Relaxed structures from a DFT study of Ga on Si's site at the C core of the Frank partial of vacancy type in SiC (P63mc)

They can include metastable forms and reference structures, such as a clean host or a free molecule. Learned potentials proposed many of the starting structures, and made any amorphous part.

The defect in the dipole's cell (C360GaSi359, charge +2, net moment 1 μB), relaxed in r2SCAN:
720
Lattice="15.9459 -19.0004 0.0069 16.0182 19.0004 0.1043 0 0 12.3107" pbc="T T T"
Si 17.688 -13.534 0.034
C 17.71 -11.621 0.044
Si 15.935 -10.963 0.028
C 15.94 -9.071 0.035
C 3.545 2.269 0.024
Si 21.256 -10.86 0.068
C 21.255 -8.981 0.065
Si 19.475 -8.422 0.057
Si 24.801 -8.035 0.071
C 19.49 -6.538 0.068
Si 15.998 -5.933 0.053
Si 21.244 -5.858 0.075
C 16.052 -4.063 0.078
C 21.263 -3.994 0.09
Si 12.59 -3.365 0.056
Si 17.814 -3.437 0.093
C 17.891 -1.564 0.127
C 12.738 -1.535 0.119
Si 11.044 -0.909 0.137
Si 16.156 -0.939 0.123
Si 21.366 -0.91 0.141
C 16.124 0.927 0.15
Si 14.391 1.544 0.144
C 8.957 2.844 0.118
Si 5.334 3.017 0.066
C 14.284 3.402 0.126
C 19.484 3.424 0.14
Si 10.726 3.743 0.122
Si 21.24 3.992 0.139
Si 16.028 4.056 0.127
C 5.344 4.942 0.056
C 10.677 5.595 0.104
Si 7.099 5.771 0.085
C 16.002 5.929 0.11
C 21.267 5.853 0.103
Si 12.454 6.373 0.105
Si 17.765 6.574 0.107
C 7.121 7.667 0.075
C 12.465 8.249 0.091
C 17.765 8.467 0.089
Si 10.659 8.685 0.085
Si 15.99 9.08 0.088
C 10.664 10.563 0.07
C 11.035 0.886 0.176
Si 9.235 1.009 0.249
Si 19.538 1.554 0.2
C 21.273 0.918 0.289
C 8.05 -3.372 1.329
Si 7.999 -5.269 1.426
C 25.253 0.464 1.356
C 16.751 -16.741 1.535
C 13.22 -14.037 1.526
Si 15.015 -13.482 1.547
C 9.726 -11.106 1.52
Si 13.282 -10.828 1.545
C 7.948 -8.399 1.491
Si 11.525 -8.168 1.528
C 11.544 -6.288 1.529
C 6.182 -5.673 1.482
Si 9.873 -3.083 1.543
C 2.624 -2.901 1.481
Si 4.446 -2.288 1.471
Si 24.232 -1.102 1.542
C 4.332 -0.367 1.523
Si 0.738 0.334 1.505
Si 27.173 0.532 1.502
C 18.595 -14.175 1.576
Si 20.373 -13.465 1.601
C 15.037 -11.567 1.562
C 20.39 -11.555 1.605
Si 18.596 -10.974 1.588
C 18.599 -9.083 1.592
C 13.273 -8.939 1.551
C 23.927 -8.742 1.611
Si 16.832 -8.451 1.58
Si 22.122 -8.294 1.607
C 16.856 -6.565 1.592
C 22.125 -6.43 1.613
Si 13.362 -5.851 1.567
Si 18.621 -5.932 1.608
Si 23.872 -5.705 1.605
C 18.661 -4.061 1.628
C 13.43 -4 1.596
C 23.851 -3.887 1.601
Si 15.212 -3.427 1.619
Si 20.409 -3.4 1.635
Si 25.503 -2.974 1.599
C 29.107 -2.934 1.585
C 30.864 -0.303 1.588
C 6.296 2.482 1.596
C 27.351 2.521 1.585
Si 2.618 2.908 1.553
Si 29.168 3.029 1.61
Si 8.009 3.343 1.643
Si 23.867 3.8 1.581
C 8.023 5.233 1.63
C 23.923 5.646 1.592
C 13.362 5.834 1.646
C 18.633 5.934 1.649
Si 25.744 5.998 1.611
Si 9.77 6.105 1.639
Si 15.121 6.536 1.646
Si 20.408 6.51 1.64
C 9.795 7.981 1.626
Si 7.98 8.385 1.615
C 15.12 8.421 1.63
C 20.414 8.393 1.621
Si 23.99 8.712 1.606
Si 13.328 8.941 1.627
Si 18.654 9.081 1.625
C 13.32 10.84 1.612
C 18.645 10.984 1.611
Si 11.513 11.3 1.607
Si 22.207 11.409 1.604
Si 16.859 11.635 1.61
C 11.499 13.213 1.597
C 16.845 13.557 1.597
Si 13.218 14.088 1.592
Si 18.64 14.178 1.594
Si 14.962 16.756 1.585
C 15.307 -1.561 1.657
C 20.502 -1.541 1.673
C 10.052 -1.248 1.693
Si 13.588 -0.932 1.661
Si 18.746 -0.935 1.672
Ga 6.123 0.461 1.665
C 13.567 0.912 1.685
C 18.695 0.929 1.726
Si 11.834 1.492 1.702
Si 16.96 1.562 1.693
C 11.665 3.304 1.663
C 16.887 3.438 1.669
C 22.081 3.362 1.683
Si 13.406 3.985 1.662
Si 18.635 4.058 1.674
C 8.842 -0.263 1.815
Si 22.162 1.518 1.868
C 7.554 -0.755 2.2
Si 7.247 -2.578 2.834
Si 24.47 1.277 2.84
C 14.021 -16.689 3.045
Si 8.858 -7.877 3.027
C 8.86 -5.983 2.988
Si 5.332 -4.943 3.019
C 5.383 -2.968 2.992
Si 15.844 -16.087 3.071
C 15.897 -14.164 3.088
Si 17.689 -13.536 3.111
Si 12.37 -13.3 3.064
C 17.71 -11.622 3.122
C 12.379 -11.389 3.08
Si 15.935 -10.964 3.106
Si 21.257 -10.863 3.147
Si 10.634 -10.582 3.061
C 15.94 -9.072 3.113
C 21.255 -8.983 3.143
C 10.608 -8.694 3.062
Si 14.186 -8.374 3.096
Si 19.476 -8.423 3.135
Si 24.801 -8.036 3.149
C 14.214 -6.498 3.107
C 19.49 -6.539 3.146
C 24.805 -6.167 3.144
Si 15.998 -5.933 3.131
Si 10.69 -5.613 3.064
Si 26.525 -5.266 3.142
C 10.756 -3.75 3.09
Si 12.592 -3.366 3.135
Si 22.999 -3.312 3.138
C 26.497 -3.338 3.137
Si 28.155 -2.333 3.118
C 23.161 -1.416 3.111
C 1.665 -0.313 3.053
C 28.047 -0.27 3.067
Si 3.472 0.329 3.06
Si 29.935 0.359 3.118
C 3.548 2.266 3.093
Si 5.334 3.013 3.12
C 24.685 3.094 3.101
Si 26.53 3.323 3.129
C 5.348 4.933 3.144
C 26.591 5.244 3.149
Si 23.066 6.326 3.141
C 23.071 8.2 3.144
C 10.665 10.562 3.149
C 21.307 10.848 3.145
Si 14.176 11.553 3.148
Si 19.544 11.592 3.147
C 14.15 13.494 3.134
C 19.543 13.521 3.134
Si 15.93 14.189 3.134
C 15.9 16.12 3.126
Si 17.717 16.755 3.128
Si 21.244 -5.858 3.153
C 16.052 -4.063 3.156
C 21.262 -3.994 3.168
Si 17.814 -3.437 3.171
C 17.892 -1.564 3.205
C 12.746 -1.537 3.201
Si 11.054 -0.912 3.221
Si 16.158 -0.939 3.201
Si 21.366 -0.91 3.219
C 11.047 0.885 3.248
C 16.126 0.927 3.228
Si 14.394 1.544 3.222
C 8.959 2.839 3.188
C 14.284 3.402 3.204
C 19.483 3.424 3.218
Si 10.73 3.742 3.198
Si 21.24 3.992 3.217
Si 16.028 4.056 3.205
C 10.677 5.595 3.181
Si 7.102 5.768 3.162
C 16.002 5.929 3.188
C 21.267 5.853 3.181
Si 12.454 6.373 3.183
Si 17.766 6.574 3.185
C 7.122 7.664 3.155
C 12.465 8.249 3.169
C 17.765 8.467 3.167
Si 10.659 8.684 3.163
Si 21.319 8.955 3.155
Si 15.99 9.08 3.167
C 15.976 10.984 3.152
Si 9.252 1.009 3.335
Si 19.538 1.553 3.278
C 21.272 0.919 3.367
C 8.057 -3.393 4.413
C 25.253 0.465 4.434
Si 8.003 -5.279 4.509
Si 4.47 -2.291 4.544
C 16.756 -16.741 4.613
C 13.22 -14.037 4.604
Si 15.015 -13.482 4.625
C 15.037 -11.567 4.639
C 9.726 -11.105 4.597
Si 13.282 -10.829 4.623
C 13.273 -8.939 4.629
C 7.948 -8.398 4.569
Si 11.525 -8.17 4.606
C 11.545 -6.291 4.607
Si 13.363 -5.852 4.645
C 6.183 -5.675 4.56
Si 9.871 -3.074 4.619
C 2.64 -2.883 4.558
Si 24.232 -1.101 4.62
C 4.42 -0.32 4.609
Si 0.747 0.335 4.586
Si 27.173 0.532 4.579
Si 2.623 2.905 4.63
C 18.597 -14.179 4.654
Si 20.374 -13.471 4.681
C 20.39 -11.559 4.684
Si 18.596 -10.976 4.666
C 18.6 -9.084 4.669
C 23.927 -8.744 4.688
Si 16.833 -8.452 4.657
Si 22.122 -8.294 4.684
C 16.856 -6.566 4.67
C 22.125 -6.43 4.69
Si 18.621 -5.932 4.686
Si 23.872 -5.705 4.683
C 18.661 -4.061 4.706
C 13.431 -4.002 4.674
C 23.851 -3.887 4.678
Si 15.213 -3.428 4.697
Si 20.409 -3.4 4.713
Si 25.502 -2.974 4.677
C 29.109 -2.933 4.663
C 15.31 -1.562 4.736
Si 13.594 -0.932 4.74
C 30.87 -0.302 4.667
Si 6.133 0.431 4.692
C 6.288 2.361 4.669
C 27.351 2.521 4.662
Si 29.168 3.029 4.687
Si 8.019 3.315 4.721
C 11.665 3.303 4.743
C 16.887 3.438 4.747
Si 23.866 3.8 4.659
Si 13.406 3.985 4.74
C 8.015 5.212 4.707
C 23.923 5.646 4.67
C 13.362 5.833 4.724
C 18.633 5.934 4.727
Si 25.744 5.998 4.688
Si 9.771 6.098 4.716
Si 15.121 6.536 4.724
Si 20.408 6.51 4.717
C 9.794 7.977 4.704
Si 7.98 8.383 4.693
C 15.12 8.421 4.708
C 20.414 8.394 4.699
Si 23.99 8.712 4.684
Si 13.328 8.941 4.705
Si 18.654 9.082 4.702
C 13.32 10.84 4.69
C 18.646 10.984 4.689
Si 11.513 11.3 4.685
Si 22.207 11.408 4.681
Si 16.862 11.638 4.688
C 11.5 13.214 4.675
C 16.851 13.564 4.675
Si 13.219 14.089 4.67
Si 18.648 14.183 4.671
Si 14.965 16.758 4.663
C 20.501 -1.541 4.751
C 10.031 -1.232 4.767
Si 18.746 -0.935 4.75
C 13.571 0.912 4.763
C 18.695 0.929 4.804
Si 11.838 1.491 4.781
Si 16.96 1.562 4.772
C 22.081 3.362 4.761
Si 18.635 4.058 4.752
C 8.835 -0.184 4.884
Si 22.162 1.518 4.946
C 7.477 -0.69 5.167
Si 7.231 -2.556 5.871
Si 24.47 1.277 5.917
C 14.021 -16.688 6.121
Si 15.844 -16.086 6.147
Si 12.37 -13.3 6.142
Si 10.634 -10.583 6.139
C 10.608 -8.694 6.14
Si 8.859 -7.879 6.107
C 8.862 -5.986 6.069
Si 10.691 -5.613 6.14
Si 5.333 -4.943 6.097
C 5.382 -2.966 6.069
C 1.69 -0.31 6.129
C 28.046 -0.269 6.143
C 15.896 -14.164 6.165
Si 17.688 -13.536 6.188
C 17.709 -11.623 6.199
C 12.379 -11.389 6.157
Si 15.935 -10.964 6.183
Si 21.258 -10.863 6.222
C 15.94 -9.072 6.19
C 21.256 -8.984 6.22
Si 14.186 -8.375 6.174
Si 19.476 -8.423 6.212
Si 24.801 -8.036 6.226
C 14.214 -6.498 6.186
C 19.49 -6.54 6.223
C 24.805 -6.167 6.222
Si 15.998 -5.934 6.209
Si 21.244 -5.858 6.23
Si 26.525 -5.266 6.22
C 16.052 -4.063 6.234
C 21.262 -3.995 6.245
C 10.756 -3.748 6.163
Si 12.593 -3.366 6.212
Si 17.814 -3.437 6.249
Si 22.999 -3.312 6.215
C 26.497 -3.338 6.214
Si 28.155 -2.333 6.195
C 23.161 -1.416 6.189
Si 3.505 0.343 6.168
Si 29.934 0.359 6.193
C 3.551 2.268 6.179
Si 5.34 2.976 6.223
C 24.685 3.094 6.179
Si 26.53 3.323 6.207
C 5.356 4.909 6.214
C 26.59 5.245 6.227
Si 7.103 5.76 6.24
Si 23.066 6.326 6.219
C 7.122 7.659 6.231
C 12.465 8.248 6.247
C 23.071 8.2 6.222
C 17.766 8.468 6.245
Si 10.659 8.683 6.241
Si 21.319 8.955 6.234
Si 15.99 9.081 6.244
C 10.664 10.561 6.226
C 21.308 10.849 6.223
C 15.977 10.985 6.229
Si 14.177 11.554 6.225
Si 19.545 11.593 6.225
C 14.153 13.496 6.211
C 19.545 13.523 6.212
Si 15.933 14.192 6.212
C 15.906 16.124 6.203
Si 17.727 16.761 6.208
C 17.891 -1.564 6.284
C 12.745 -1.537 6.276
Si 11.055 -0.91 6.289
Si 16.157 -0.939 6.28
Si 21.366 -0.91 6.297
C 11.052 0.886 6.329
C 16.126 0.926 6.308
Si 14.393 1.544 6.302
C 8.955 2.836 6.274
C 14.284 3.402 6.282
C 19.484 3.424 6.295
Si 10.728 3.741 6.278
Si 21.24 3.992 6.294
Si 16.028 4.056 6.283
C 10.676 5.593 6.26
C 16.002 5.928 6.265
C 21.267 5.853 6.259
Si 12.454 6.373 6.26
Si 17.766 6.574 6.263
C 21.272 0.919 6.445
Si 9.256 1.004 6.382
Si 19.538 1.554 6.355
C 8.052 -3.369 7.479
C 25.252 0.465 7.511
C 7.948 -8.399 7.648
C 6.183 -5.672 7.638
Si 8 -5.271 7.581
C 2.642 -2.882 7.638
Si 4.472 -2.283 7.63
C 16.754 -16.74 7.688
C 18.596 -14.176 7.73
C 13.22 -14.037 7.681
Si 15.015 -13.482 7.702
C 15.037 -11.567 7.717
C 9.726 -11.106 7.675
Si 18.596 -10.977 7.742
Si 13.281 -10.828 7.7
C 18.6 -9.084 7.746
C 13.273 -8.939 7.707
Si 16.833 -8.452 7.735
Si 11.525 -8.168 7.684
C 16.856 -6.566 7.748
C 11.544 -6.288 7.686
Si 13.362 -5.851 7.723
Si 9.875 -3.083 7.695
C 29.109 -2.933 7.739
Si 24.232 -1.101 7.697
C 4.428 -0.322 7.714
C 30.868 -0.301 7.739
Si 0.742 0.336 7.659
Si 27.172 0.532 7.656
C 27.351 2.521 7.74
Si 2.619 2.909 7.713
Si 23.866 3.8 7.736
C 23.923 5.646 7.748
Si 13.22 14.089 7.747
Si 14.965 16.758 7.739
Si 20.374 -13.471 7.753
C 20.391 -11.56 7.755
C 23.927 -8.744 7.765
Si 22.122 -8.294 7.761
C 22.125 -6.43 7.768
Si 18.621 -5.932 7.763
Si 23.872 -5.705 7.76
C 18.661 -4.061 7.784
C 13.429 -4.001 7.753
C 23.851 -3.887 7.756
Si 15.212 -3.427 7.775
Si 20.409 -3.4 7.791
Si 25.502 -2.974 7.754
C 15.306 -1.561 7.815
C 20.502 -1.541 7.829
C 10.043 -1.246 7.842
Si 13.588 -0.932 7.82
Si 18.746 -0.935 7.828
C 13.567 0.913 7.844
C 6.289 2.391 7.774
Si 29.168 3.029 7.764
Si 8.012 3.322 7.805
C 11.664 3.302 7.822
C 16.887 3.438 7.825
C 22.082 3.362 7.839
Si 13.406 3.985 7.818
Si 18.636 4.058 7.829
C 8.015 5.216 7.787
C 13.362 5.833 7.802
C 18.633 5.934 7.805
Si 25.744 5.998 7.766
Si 9.77 6.099 7.795
Si 15.121 6.536 7.801
Si 20.408 6.51 7.795
C 9.794 7.977 7.782
Si 7.98 8.383 7.77
C 15.12 8.422 7.786
C 20.414 8.394 7.776
Si 23.99 8.712 7.762
Si 13.328 8.941 7.782
Si 18.654 9.082 7.78
C 13.32 10.84 7.767
C 18.646 10.985 7.767
Si 11.513 11.3 7.762
Si 22.208 11.409 7.759
Si 16.862 11.638 7.765
C 11.5 13.213 7.752
C 16.851 13.564 7.753
Si 18.649 14.185 7.75
C 8.838 -0.255 7.901
C 18.695 0.929 7.882
Si 11.834 1.491 7.859
Si 16.961 1.562 7.85
Si 22.162 1.518 8.023
C 7.532 -0.71 8.232
Si 6.104 0.487 8.154
Si 7.24 -2.578 8.974
Si 24.47 1.277 8.995
C 8.858 -5.979 9.145
C 14.02 -16.688 9.199
Si 15.843 -16.086 9.226
C 15.897 -14.163 9.242
Si 12.37 -13.3 9.22
C 12.379 -11.388 9.235
Si 10.634 -10.582 9.217
C 10.607 -8.693 9.217
Si 8.857 -7.876 9.184
Si 10.689 -5.611 9.22
Si 5.332 -4.943 9.178
C 10.751 -3.746 9.246
C 5.383 -2.964 9.151
C 1.656 -0.312 9.201
C 28.046 -0.27 9.22
Si 3.453 0.329 9.243
Si 17.689 -13.535 9.267
C 17.71 -11.622 9.276
Si 15.935 -10.963 9.26
Si 21.257 -10.862 9.299
C 15.94 -9.072 9.268
C 21.255 -8.983 9.297
Si 14.185 -8.374 9.252
Si 19.475 -8.423 9.29
Si 24.801 -8.036 9.304
C 14.214 -6.498 9.263
C 19.49 -6.539 9.301
C 24.805 -6.167 9.299
Si 15.998 -5.933 9.287
Si 21.244 -5.858 9.308
Si 26.525 -5.266 9.297
C 16.052 -4.063 9.312
C 21.263 -3.994 9.323
Si 12.589 -3.365 9.291
Si 17.814 -3.437 9.326
Si 22.999 -3.312 9.293
C 26.496 -3.339 9.291
Si 28.155 -2.333 9.272
C 23.161 -1.416 9.267
Si 29.933 0.359 9.27
C 3.543 2.27 9.256
Si 5.33 3.027 9.302
C 24.685 3.094 9.256
Si 26.53 3.323 9.285
C 5.345 4.939 9.294
C 26.591 5.244 9.305
C 10.675 5.594 9.337
Si 7.101 5.768 9.318
C 16.002 5.929 9.343
C 21.267 5.853 9.337
Si 23.066 6.326 9.296
Si 12.454 6.373 9.338
Si 17.765 6.574 9.34
C 7.122 7.664 9.309
C 12.465 8.249 9.324
C 23.071 8.2 9.3
C 17.765 8.468 9.322
Si 10.659 8.683 9.318
Si 21.319 8.955 9.311
Si 15.99 9.08 9.321
C 10.664 10.562 9.303
C 21.308 10.849 9.301
C 15.976 10.985 9.306
Si 14.176 11.553 9.303
Si 19.544 11.593 9.303
C 14.151 13.495 9.289
C 19.545 13.523 9.29
Si 15.931 14.19 9.29
C 15.9 16.121 9.28
Si 17.717 16.758 9.285
C 17.891 -1.564 9.361
C 12.735 -1.535 9.357
Si 11.039 -0.915 9.379
Si 16.157 -0.939 9.357
Si 21.366 -0.91 9.375
C 11.029 0.881 9.402
C 16.125 0.927 9.385
Si 14.393 1.544 9.379
Si 19.538 1.554 9.433
C 8.952 2.84 9.351
C 14.284 3.402 9.36
C 19.484 3.424 9.373
Si 10.728 3.743 9.355
Si 21.24 3.992 9.372
Si 16.028 4.056 9.36
C 21.272 0.918 9.522
Si 9.235 1.013 9.495
C 8.046 -3.372 10.569
Si 6.095 0.459 10.643
C 25.253 0.464 10.589
C 7.948 -8.398 10.725
C 6.182 -5.673 10.717
Si 7.998 -5.271 10.664
C 2.631 -2.888 10.713
Si 4.455 -2.282 10.71
Si 0.731 0.335 10.74
Si 27.173 0.532 10.734
C 16.75 -16.74 10.767
C 18.594 -14.174 10.808
C 13.22 -14.037 10.759
Si 15.015 -13.482 10.78
Si 20.369 -13.458 10.835
C 15.037 -11.567 10.795
C 20.388 -11.55 10.835
C 9.726 -11.105 10.753
Si 18.595 -10.972 10.82
Si 13.282 -10.828 10.778
C 18.599 -9.081 10.824
C 13.273 -8.939 10.784
C 23.927 -8.742 10.843
Si 16.832 -8.451 10.812
Si 22.121 -8.294 10.839
Si 11.525 -8.169 10.761
C 16.856 -6.565 10.825
C 22.125 -6.43 10.845
C 11.544 -6.289 10.762
Si 13.362 -5.851 10.8
Si 18.621 -5.932 10.841
Si 23.872 -5.705 10.838
C 13.429 -4.001 10.829
C 23.851 -3.887 10.833
Si 9.863 -3.072 10.779
Si 25.503 -2.974 10.832
C 29.107 -2.934 10.817
Si 24.232 -1.102 10.775
C 4.371 -0.328 10.779
C 30.86 -0.303 10.818
C 6.271 2.416 10.847
C 27.351 2.521 10.817
Si 2.618 2.908 10.794
Si 29.168 3.029 10.842
Si 23.867 3.8 10.814
C 23.923 5.646 10.825
Si 25.744 5.998 10.844
Si 7.98 8.385 10.848
Si 23.99 8.712 10.839
C 13.32 10.84 10.844
C 18.645 10.984 10.844
Si 11.512 11.3 10.84
Si 22.207 11.409 10.837
Si 16.86 11.637 10.843
C 11.499 13.213 10.829
C 16.848 13.561 10.83
Si 13.218 14.088 10.825
Si 18.645 14.182 10.829
Si 14.961 16.756 10.817
C 18.661 -4.061 10.861
Si 15.212 -3.427 10.852
Si 20.409 -3.4 10.868
C 15.306 -1.561 10.891
C 20.502 -1.541 10.906
C 10.01 -1.23 10.928
Si 13.587 -0.932 10.895
Si 18.746 -0.935 10.906
C 13.561 0.912 10.917
Si 11.825 1.49 10.938
Si 16.961 1.562 10.927
Si 8.002 3.324 10.885
C 11.663 3.302 10.897
C 16.888 3.438 10.902
C 22.082 3.362 10.916
Si 13.405 3.984 10.895
Si 18.636 4.058 10.907
C 8.014 5.22 10.864
C 13.362 5.833 10.879
C 18.633 5.934 10.882
Si 9.769 6.1 10.873
Si 15.121 6.536 10.879
Si 20.408 6.51 10.873
C 9.794 7.979 10.859
C 15.12 8.421 10.863
C 20.414 8.394 10.854
Si 13.328 8.941 10.86
Si 18.654 9.082 10.857
C 8.795 -0.195 11.035
C 18.695 0.929 10.96
Si 22.163 1.518 11.101
C 7.434 -0.682 11.341
Si 7.215 -2.541 12.045
Si 24.47 1.276 12.073
C 8.86 -5.983 12.222
C 5.369 -2.971 12.227
C 14.019 -16.689 12.277
Si 15.843 -16.086 12.304
C 15.896 -14.163 12.321
Si 12.37 -13.3 12.297
C 12.379 -11.389 12.313
Si 10.634 -10.582 12.295
C 10.608 -8.693 12.295
Si 14.185 -8.374 12.329
Si 8.858 -7.877 12.261
C 14.214 -6.498 12.34
Si 10.69 -5.611 12.296
Si 5.328 -4.941 12.254
C 10.754 -3.747 12.318
C 23.162 -1.416 12.344
C 1.654 -0.312 12.275
C 28.045 -0.27 12.299
Si 3.466 0.328 12.316
Si 29.931 0.358 12.35
C 24.685 3.094 12.334
C 24.805 -6.167 12.377
Si 26.525 -5.267 12.375
Si 22.999 -3.312 12.371
C 26.496 -3.339 12.369
Si 28.154 -2.334 12.351
Si 26.53 3.323 12.362
C 26.591 5.244 12.382
Si 23.066 6.326 12.374
C 23.071 8.2 12.377
Si 21.319 8.955 12.389
C 21.307 10.849 12.378
C 15.976 10.983 12.384
Si 14.176 11.553 12.38
Si 19.543 11.592 12.38
C 14.149 13.494 12.366
C 19.541 13.52 12.368
Si 15.929 14.189 12.368
C 15.897 16.119 12.357
Si 17.713 16.757 12.363
